Simulation summary

Crystal; Space group; Case; experimental value; Theory; Result
α-quartz SiO2(0001); -; 9.1 Å thick; bulk SiO2 (quartz, P3121): band gap 9.0 eV (approximate); HSE06@PBE; theoretical band gap 5.62 eV
monoclinic ordered Li2CdSi0.5Ge0.5O4; #6; -; -; DFT-PBEsol; E_f -2.02 eV atom⁻¹